Calculated properties

rVV10 gives MoFe<sub>2</sub>Te<sub>6</sub> in C2/m, monoclinic (remark: doubtful: the cells may differ in a second way, such as a distortion that only some of them made, so their differences needn't come from the stated change) an enthalpy of formation of -0.03 eV/atom.